Ga2Al3P5 [Cm]
functional: DFT (PBEsol)
calculated maximum bandgap in the neighbourhood of the Fermi energy: 1.459 eV
calculated E_gap (HOMO-LUMO): 1.459 eV